Computed values

GeBi2Te4 (R-3m), Au substituting for Ge, 1 in 4 / DFT-HSE06 (remark: doubtful: it includes the strain energy of another functional's geometry) / substitution energy: 0.82 eV
Hf3Si2 (P4/mbm), indium replacing silicon, substituted fraction x = 1/12 / DFT-r2SCAN / substitution energy: 2.23 eV
ordered Ga0.875Al0.125P0.875As0.125 (Cm), germanium replacing phosphorus (site 1 of 7), substituted fraction x = 1/14 / DFT-r2SCAN / substitution energy: 1.68 eV
ordered BiSbS0.5Te2.5 (P-1), hafnium replacing antimony, substituted fraction x = 1/6 / rVV10 (remark: doubtful) / substitution energy: -2.03 eV
IrNi3Ge2 (Pmc21), silicon replacing germanium (next to 4 Ir and 5 Ni), substituted fraction x = 1/8 / DFT-PBEsol / substitution energy: -0.97 eV
In4Ga2P5As (Cm), sulfur replacing phosphorus (site 2 of 5), substituted fraction x = 1/15 / DFT-PBEsol (remark: doubtful) / substitution energy: 0.12 eV
scandium dioxide (C2/m), lutetium replacing scandium, substituted fraction x = 1/8 / DFT-r2SCAN / substitution energy: -0.02 eV
chalcopyrite zinc germanium diarsenide (I-42d), bismuth replacing germanium, substituted fraction x = 1/8 / AM05 (remark: doubtful: it includes the strain energy of another functional's geometry) / substitution energy: 1.18 eV
C40 chromium disilicide (P6222), manganese replacing silicon, substituted fraction x = 1/18 / MACE-MPA-0 (machine-learned potential) / substitution energy: 0.75 eV
Hf2Ge (I4/mcm), Pd substituting for Hf, 1 in 16 / r2SCAN+rVV10 / substitution energy: 1.63 eV
Co3NiSi8 (P4/mmm), iron replacing cobalt (site 1 of 2), substituted fraction x = 1/12 / DFT-HSE06 / substitution energy: 1.45 eV
Ta2Pt9Al (P4/mmm), titanium replacing tantalum, substituted fraction x = 1/4 / r2SCAN+D3(BJ) / substitution energy: -1.39 eV
IrP2 (P21/c), Ni substituting for Ir, 1 in 12 / r2SCAN+rVV10 / substitution energy: 1.88 eV
Zn7Se5Te2 (R3m), chlorine replacing selenium (site 2 of 5), substituted fraction x = 1/15 / DFT (LDA) (remark: doubtful: it includes the strain energy of another functional's geometry) / substitution energy: 0.89 eV
ZrNi8Zn3 (P3m1), cadmium replacing zinc (next to 12 Ni, 1 Zn and 3 Zr), substituted fraction x = 1/9 / r2SCAN+SOC (remark: doubtful: it includes the strain energy of another functional's geometry) / substitution energy: 0.31 eV
TiSn3S7Te (P3m1), arsenic replacing sulfur (site 2 of 7), substituted fraction x = 1/21 / rVV10 / substitution energy: 1.86 eV
beta-diindium trisulfide, mercury replacing indium (site 2 of 3), substituted fraction x = 1/16 / DFT-PBEsol / substitution energy: 1.87 eV
PdAl2 (Fm-3m), mercury replacing aluminum, substituted fraction x = 1/32 / PET-OMat-S (machine-learned potential) / substitution energy: 1.21 eV
hafnium pentatelluride (Cmcm), sodium replacing hafnium, substituted fraction x = 1/6 / SCAN+rVV10 (remark: doubtful: the cell isn't fully relaxed) / substitution energy: 2.50 eV
K2PbZrSe4 (P2/m), chlorine replacing selenium (6-fold site), substituted fraction x = 1/16 / SOGGA (remark: doubtful: it includes the strain energy of another functional's geometry) / substitution energy: -0.46 eV
YPd6Cu6 (C2/m), indium replacing palladium (site 3 of 3), substituted fraction x = 1/12 / r2SCAN+SOC (remark: doubtful: it includes the strain energy of another functional's geometry) / substitution energy: -0.19 eV
2H-tungsten(IV) selenide (P63/mmc), rhodium replacing tungsten, substituted fraction x = 1/8 / HSE06+D3(BJ) / substitution energy: 2.54 eV
MgYAu2Zn2 (P-3m1), cadmium replacing zinc, substituted fraction x = 1/12 / r2SCAN+SOC (remark: doubtful: it includes the strain energy of another functional's geometry) / substitution energy: 0.40 eV
Hf2SnS4Se2 (P3m1), phosphorus replacing sulfur (site 4 of 4), substituted fraction x = 1/16 / DFT-PBEsol (remark: doubtful: it includes the strain energy of another functional's geometry) / substitution energy: 2.46 eV